Relaxed structures from a DFT study of N on O's site near the interface of amorphous Al2O3 on amorphous InGa3Zn2O8

They can include metastable forms and reference structures, such as a clean host or a free molecule. Learned potentials proposed many of the starting structures, and made any amorphous part.

A periodic cell (Al104Ga60In20NO315Zn40, net moment 1 μB), relaxed in HSE06:
540
Lattice="11 11 0 -11 11 0 0 0 25.3497" pbc="T T T"
Ga -2.639 3.929 0.219
O -3.149 9.367 0.197
O 7.858 9.36 0.227
O 0.283 9.894 0.249
Ga -2.629 14.915 0.177
O 0.275 20.899 0.282
In 2.528 3.917 0.4
In 2.543 14.877 0.377
O 5.591 7.2 0.642
O -5.398 7.181 0.7
Zn -3.452 11.333 0.666
Zn 7.5 11.297 0.7
Zn -7.413 11.675 0.676
Zn 3.589 11.664 0.679
Ga -1.423 9.091 0.878
Ga 5.532 16.234 0.945
Ga -1.419 20.083 0.926
Ga 3.474 7.349 0.988
Ga -5.449 16.256 0.957
Ga 3.416 18.317 0.994
O -2.053 5.485 1.121
O 3.691 5.475 1.121
O 3.675 16.448 1.105
O -2.071 16.487 1.08
In -0.026 6.203 1.211
O 1.528 7.718 1.163
O -5.211 14.22 1.18
O 5.768 14.167 1.195
In -0.045 17.178 1.212
O 1.494 18.703 1.176
O -1.943 13.832 1.506
O -2.043 2.851 1.601
Zn -0.095 2.878 1.633
O -8.047 13.308 1.648
Zn 0.003 13.872 1.634
O 0.326 0.998 1.731
O 3.29 10.094 1.748
O 0.36 11.974 1.735
O 2.951 13.292 1.677
O -7.718 10.118 1.756
Zn -9.556 9.678 1.889
Zn 1.432 9.702 1.871
O -2.011 10.562 2.066
O 8.973 10.527 2.154
O 6.264 11.339 2.217
O -4.713 11.402 2.15
O 0.724 4.483 2.288
O -1.148 7.81 2.277
O -1.122 18.787 2.318
O 0.705 15.505 2.373
Ga -4.945 13.141 2.606
Ga 6.018 13.091 2.62
Zn -2.714 6.395 2.74
Zn -2.73 17.39 2.698
O -5.028 5.506 2.777
O -7.094 7.792 2.754
O 3.954 7.797 2.786
O -5.012 16.556 2.798
O -3.758 7.989 3.048
O 7.256 7.975 3.139
Ga -0.738 11.382 3.125
Ga 10.287 11.384 3.131
Zn -2.188 14.599 3.211
Zn -2.34 3.648 3.287
Ga -5.397 7.297 3.297
In -3.709 10.008 3.368
Ga -8.195 13.043 3.433
Ga 5.617 7.307 3.464
Ga 3.854 9.841 3.462
Ga -7.151 9.887 3.474
In 7.285 9.987 3.475
Ga 2.809 13.005 3.465
O 0.36 9.84 3.57
O 0.386 20.85 3.591
O 0.888 6.744 3.842
O -6.368 13.602 3.814
Ga -0.342 8.097 3.917
O -3.67 13.505 3.871
O 4.626 13.551 3.861
Zn -6.272 15.635 3.89
Zn 4.763 15.593 3.92
Ga 1.2 4.828 4.025
O 7.242 13.441 3.954
O 0.976 17.768 3.974
Ga -0.29 19.094 3.95
O 2.89 11.337 4.144
O -8.111 11.392 4.134
Ga 1.249 15.854 4.096
O -2.21 16.21 4.184
O -1.045 1.824 4.282
O -2.349 5.229 4.291
Zn 2.74 7.124 4.275
O -5.539 9.737 4.307
O -1.015 12.848 4.263
O 5.419 9.633 4.394
Zn 2.842 18.176 4.387
O 1.698 2.959 4.536
O 3.029 5.215 4.581
O 1.739 13.948 4.586
O 3.088 16.208 4.695
O -2.375 10.666 4.833
O 2.946 8.879 5.025
O 8.584 10.657 4.973
O -5.863 7.205 5.126
O -7.947 8.963 5.057
Zn -9.352 10.331 5.116
Zn 1.587 10.303 5.086
Ga -2.764 12.488 5.181
Ga 8.262 12.495 5.219
O 5.164 7.129 5.286
Ga -5.617 13.486 5.535
O -1.059 8.026 5.571
Ga 5.455 13.451 5.561
O -5.111 15.286 5.606
O 5.874 15.255 5.641
O -0.968 19.061 5.627
O 0.418 4.722 5.746
Zn -0.248 13.855 5.828
O 0.509 15.688 5.843
Zn -0.364 2.92 5.851
Ga 4.571 8.769 6.008
Ga -6.154 8.907 5.972
O -4.474 12.171 5.951
In -3.148 15.886 6
O 6.582 12.112 6.09
In -3.218 4.973 6.2
O -2.269 13.862 6.449
Zn 4.797 16.89 6.431
O -2.305 2.843 6.502
In 2.331 3.914 6.456
In 2.444 14.889 6.523
Zn -0.249 17.371 6.537
Zn 4.826 5.755 6.613
Zn -0.303 6.38 6.552
In -2.094 9.478 6.629
In 9.09 9.569 6.719
O 0.617 10.397 6.689
O -7.032 13.536 6.707
O 0.602 21.336 6.683
O 4.028 13.429 6.755
O -4.18 9.046 6.967
O 4.501 10.372 7.009
O -6.409 10.529 6.96
O 7.079 9.15 7.283
O -1.926 16.827 7.288
O 0.898 2.515 7.439
O 1.214 7.192 7.436
Ga 6.27 10.789 7.372
Ga -4.592 10.901 7.379
O -1.837 5.718 7.458
O 1.015 13.457 7.474
O 1.296 18.097 7.498
Zn 1.7 11.632 7.644
O 3.353 5.174 7.668
O -4.695 6.017 7.667
O -2.704 11.193 7.695
Zn -9.493 11.662 7.731
O 3.611 16.115 7.748
O -6.776 8.085 7.788
Ga 0.743 8.876 7.797
Ga 0.882 19.809 7.769
O 4.212 7.985 7.855
O -4.686 16.79 7.89
O 8.872 11.277 8.084
O -1.016 8.851 8.394
Ga -6.591 13.033 8.403
In -2.851 13.136 8.41
Ga 4.471 12.942 8.466
In 8.048 13.223 8.508
O -0.859 19.916 8.487
Ga -7.105 9.859 8.572
Zn 2.688 6.709 8.655
Ga 3.852 9.729 8.706
O 6.134 12.15 8.69
O -4.888 12.372 8.662
Zn 2.891 17.764 8.68
In 6.151 7.779 8.824
In -4.848 7.859 8.758
O 2.013 9.549 8.917
O -8.919 9.581 8.883
O 3.189 11.745 8.912
O -7.86 11.831 8.857
Ga 5.469 15.858 8.963
O -3.862 4.005 9.086
Zn -2.188 16.267 9.054
Ga 0.373 2.765 9.224
Zn -2.189 5.138 9.234
Ga 0.431 13.702 9.256
O -1.273 14.296 9.261
Ga -5.306 15.788 9.338
O -5.462 9.831 9.52
O -1.344 3.248 9.555
O -3.653 14.94 9.604
O 0.276 0.905 9.712
O 5.471 9.681 9.66
O 4.516 14.319 9.663
O -6.518 14.384 9.664
Ga 9.627 10.96 9.778
O 1.572 3.99 9.898
Ga -1.568 8.057 9.928
O 0.252 11.931 9.897
O 1.631 14.931 9.933
Ga -1.445 18.959 9.929
O -6.132 6.32 9.972
O -3.286 7.488 10.036
O -3.17 18.358 9.959
O 4.982 6.289 10.138
O -0.873 17.252 10.227
Zn -9.027 11.082 10.335
O -1.025 6.341 10.411
Zn 1.956 11.065 10.352
Zn -4.742 11.368 10.484
O 2.055 6.917 10.645
Zn 6.327 11.232 10.555
O 8.241 12.022 10.564
O -2.742 12.184 10.562
O 2.13 17.959 10.634
Ga 3.062 3.411 10.859
Ga 3.144 14.354 10.875
Ga -1.149 11.318 10.994
O -1.167 20.506 11.004
In 0.759 16.444 11.122
In 0.636 5.437 11.22
O -1.193 9.471 11.198
In -2.282 14.17 11.241
O -7.99 9.831 11.338
O 2.963 9.788 11.354
O -8.53 12.781 11.529
O 2.544 12.764 11.591
In -1.84 2.603 11.703
Zn -3.156 6.317 11.721
Ga 4.441 17.388 11.768
Zn -3.244 17.549 11.771
Ga 4.436 6.408 11.885
Ga 2.176 8.27 11.924
O -0.322 14.485 11.908
Ga 2.221 19.322 11.914
O -0.044 3.581 12.097
O 3.6 4.681 12.093
O 5.381 11.993 12.075
O -5.63 12.053 12.072
O 3.577 15.693 12.065
O -2.816 4.452 12.152
O -2.873 15.766 12.313
O -4.922 6.898 12.429
O 6.034 7.078 12.508
Zn 3.782 11.066 12.549
Zn -7.292 11.191 12.523
O -0.689 1.057 12.828
Ga 1.09 1.526 12.805
N -0.596 11.896 12.77
Ga 1.226 12.482 12.881
Ga -1.114 20.173 12.869
Ga -1.142 8.928 13.008
O 3.504 18.483 12.989
O -2.517 18.975 13.003
O 0.626 19.304 12.98
O 3.443 7.479 13.056
O -2.51 7.724 13.089
O 0.659 8.305 13.075
O 0.552 16.589 13.209
O 0.694 5.65 13.331
Ga -4.748 12.861 13.433
O -9.001 11.052 13.513
Ga 6.219 12.815 13.453
Ga -4.272 8.212 13.575
O 2.117 11.043 13.597
O 8.06 13.098 13.647
O -2.91 13.178 13.561
Al -0.081 15.001 13.584
Ga 6.745 8.337 13.664
O 6.015 14.63 13.693
O -4.985 14.663 13.731
Al -3.172 4.091 13.844
O -4.403 10.015 13.799
Zn -6.857 15.131 13.817
Zn 4.171 15.159 13.786
Al 0.159 4.068 13.866
O 6.537 10.118 13.879
Al -3.187 15.132 13.924
O 1.375 2.79 14.047
O 1.211 13.883 14.029
Al 0.677 17.999 14.225
Al 0.765 7.042 14.345
O -1.278 10.007 14.492
O 9.745 10.05 14.479
O -1.46 4.051 14.616
Ga -1.579 11.956 14.58
Ga 9.452 11.958 14.609
O -1.471 15.089 14.646
O -3.509 5.582 14.837
Al -7.267 7.488 14.839
Al 3.768 7.52 14.907
O -3.513 16.628 14.892
O 4.223 16.708 15.039
O 4.235 5.722 15.054
O -5.208 7.609 15.127
O -7.598 9.294 15.095
O -5.454 12.359 15.124
O 5.802 7.646 15.19
O 3.458 9.304 15.182
Al -8.952 10.472 15.152
Al 2.104 10.469 15.245
O 5.517 12.38 15.167
O 2.077 17.741 15.205
Al -4.511 10.83 15.328
O -0.656 18.275 15.31
O 2.129 6.812 15.363
O -0.632 7.287 15.355
Al 6.476 10.884 15.431
O 3.338 3.433 15.53
O 3.291 14.433 15.481
Al -5.118 5.799 15.668
Al -2.2 6.486 15.718
Al -5.117 16.829 15.719
Al 1.504 2.514 15.825
Al 1.433 13.536 15.832
Al -2.201 17.499 15.78
O -0.429 1.929 15.885
O 0.867 4.303 15.877
Al 2.572 5.122 15.891
O -2.929 11.408 15.899
O -0.462 12.927 15.859
Al 2.557 16.118 15.883
Al -1 8.992 16.016
O 8.087 11.4 15.958
O -8.673 11.957 16.049
Al -0.989 19.993 15.962
O 0.735 20.642 16.046
O -2.687 8.202 16.117
O 0.731 9.654 16.064
O 2.298 12.008 16.06
O -2.674 19.227 16.14
Al -6.154 13.706 16.185
Al 4.794 13.719 16.188
O 0.87 15.276 16.159
Al -1.149 3.578 16.396
Al -1.116 14.597 16.416
O -5.218 9.793 16.534
O -5.15 15.146 16.541
O 5.838 15.133 16.512
O 5.794 9.807 16.617
Al -6.885 9.349 16.735
Al -4.352 8.21 16.758
Al 6.673 8.235 16.82
O -1.952 5.199 16.95
Al 4.139 9.344 16.854
O -2.836 2.89 16.982
O -6.93 7.637 16.987
O -2.845 13.896 16.956
O -1.944 16.202 16.982
O 4.095 7.626 17.068
O -4.273 6.375 17.211
O -4.25 17.393 17.251
Al -3.627 4.437 17.372
Al -3.613 15.439 17.399
Al -2.952 12.234 17.477
Al 8.047 12.232 17.524
O 2.653 5.284 17.635
O -8.031 10.2 17.639
O 2.921 10.237 17.619
O 2.709 16.315 17.62
O -6.601 12.936 17.664
O 4.379 12.962 17.682
O 1.639 2.575 17.77
Al 1.197 9.637 17.799
O 1.608 13.538 17.83
Al 1.224 20.623 17.777
Al -8.227 12.026 17.912
Al 2.752 12.061 17.934
O -0.743 9.126 18.095
O -0.709 20.125 18.106
O -0.571 3.489 18.199
Al 2.904 6.959 18.165
O -0.623 14.468 18.237
Al 1.258 15.353 18.234
Al 2.95 17.977 18.167
O 1.471 7.973 18.262
O -4.37 11.621 18.332
O 1.495 18.962 18.251
Al 1.265 4.337 18.354
O 6.629 11.629 18.375
Al 0.034 1.817 18.527
O -4.064 8.537 18.482
O 6.962 8.538 18.545
O -1.552 11.832 18.478
O 9.483 11.842 18.475
O 0.211 5.746 18.594
O -9.997 11.221 18.574
O 0.951 11.207 18.62
Al 0.009 12.823 18.586
O 0.212 16.748 18.585
Al -1.448 5.074 18.956
Al -3.663 6.835 18.955
Al -0.17 7.442 18.973
Al -1.43 16.07 18.977
Al -3.646 17.833 18.997
Al -0.149 18.443 18.977
O -3.401 4.787 19.096
O -1.918 6.875 19.102
O -3.398 15.791 19.122
O -1.902 17.874 19.132
Al 5.227 12.543 19.219
Al -5.773 12.551 19.212
Al -1.448 10.272 19.343
Al 9.582 10.279 19.333
Al -4.53 10.063 19.395
Al 6.465 10.024 19.511
O -6.187 9.355 19.641
O 4.747 9.367 19.566
O -7.513 11.936 19.668
O 3.477 11.939 19.674
O 3.537 6.794 19.782
O 3.568 17.81 19.787
O 1.968 15.266 20.034
O 1.959 4.256 20.08
O -4.943 6.44 20.117
O 6.04 6.443 20.129
O -4.951 13.906 20.129
O 6.061 13.898 20.144
O 0.579 1.903 20.239
O -2.941 10.1 20.222
O 8.105 10.188 20.234
O 0.549 12.898 20.293
Al -9.895 11.159 20.467
Al 1.063 11.153 20.499
Al -4.777 15.694 20.534
Al 6.234 15.691 20.532
Al -5.997 7.839 20.643
Al 4.968 7.848 20.58
O -8.794 9.745 20.589
O 2.174 9.745 20.591
O -5.2 11.459 20.619
O 5.778 11.45 20.646
O -1.126 4.705 20.675
O 0.271 7.492 20.688
Al -7.12 10.47 20.675
Al 3.852 10.468 20.667
O -1.108 15.7 20.693
O 0.293 18.494 20.692
Al 3.027 5.493 20.831
O -0.48 10.321 20.782
Al 3.033 16.489 20.802
O -0.431 21.319 20.759
Al 1.394 3.032 21.248
Al 1.417 14.06 21.216
O 4.448 4.585 21.379
O 6.354 8.742 21.395
O 4.456 15.584 21.381
Al 0.137 5.821 21.54
Al 1.813 8.154 21.529
Al -4.343 12.81 21.478
Al 6.675 12.8 21.483
Al 0.16 16.819 21.549
Al 1.832 19.152 21.533
O -4.652 8.613 21.59
O 1.895 6.26 21.934
O -7.31 8.223 21.888
O 3.691 8.234 21.856
Al -3.295 9.589 21.885
Al 7.737 9.626 21.872
O -2.666 13.345 21.947
O 1.918 17.26 21.926
O -3.732 4.871 22.039
O 8.346 13.355 21.969
O -3.725 15.874 22.027
Al -2.044 4.217 22.141
Al -2.05 15.201 22.125
O 2.772 13.436 22.236
O -9.894 11.414 22.263
O 1.086 11.384 22.294
O -8.232 13.448 22.255
O 0.5 3.987 22.39
O 0.559 15.013 22.39
O -6.992 10.941 22.478
O 3.989 10.934 22.478
Al -0.292 10.168 22.598
Al 4.224 14.362 22.639
Al -0.266 21.187 22.576
O -1.817 9.054 22.718
Al -6.785 14.381 22.65
O -1.802 20.069 22.701
O -1.137 6.02 22.769
O -3.806 11.115 22.84
O 7.209 11.127 22.836
O 5.708 13.421 22.844
O -5.295 13.455 22.834
O -1.107 17.033 22.782
O 0.906 8.82 23.03
Al -8.427 11.822 23.042
Al 2.56 11.821 23.039
O 0.912 19.838 23.037
O 5.101 6.429 23.336
Al -4.355 5.766 23.442
O -5.919 6.403 23.417
Al -2.466 12.389 23.449
Al -4.345 16.777 23.423
Al -1.677 7.467 23.537
Al -6.716 7.919 23.488
Al 4.291 7.93 23.459
Al -5.535 10.816 23.516
Al 5.466 10.838 23.487
Al 8.546 12.391 23.468
Al -1.658 18.483 23.527
O -1.682 3.749 23.937
O -0.983 11.481 23.874
O 10.038 11.482 23.862
O -1.659 14.733 23.898
O -3.347 7.108 24.028
Al 0.102 14.963 24.047
O -3.343 18.139 23.979
Al 0.084 3.967 24.062
O -5.544 9.153 24.135
O 5.5 9.155 24.054
O -6.894 14.499 24.404
O 4.113 14.461 24.399
O 2.983 8.042 24.629
O 2.956 19.023 24.644
O -8.85 11.545 24.692
O 2.164 11.545 24.696
O -4.314 4.58 24.829
Al 1.146 8.391 24.769
O -3.43 12.938 24.839
Al -5.247 13.607 24.756
Al 5.766 13.579 24.766
O -4.302 15.61 24.808
Al 1.126 19.398 24.779
O 5.185 11.842 24.91
O -5.837 11.876 24.891
O 7.581 12.904 24.869
O 0.97 5.157 24.989
O -0.651 7.706 24.965
Al -4.357 8.19 25.047
Al 6.655 8.205 25.016
O 0.596 13.586 25.04
O 0.967 16.134 25.019
O -0.663 18.717 24.978
O 0.557 2.593 25.057
Al 0.443 0.752 25.218
Al 0.448 11.746 25.211
